## tetragonal Ni4Ag5 in I4/mmm
DFT-r2SCAN results
a: 8.203 Å
length of lattice vector c: 3.846 Å
density: 9.936 g/cc
⟨dNN⟩: 2.521 Å
mean nearest-neighbour (NN) distance of nickel for a coordination number of 12: 2.678 Å

## tetragonal zirconium monosulfide in I41md
DFT-r2SCAN results
a: 3.445 Å
length of lattice vector c: 12.05 Å
density: 5.724 g/cc
⟨dNN⟩: 2.635 Å
mean nearest-neighbour (NN) distance of sulfur for a coordination number of 6: 2.639 Å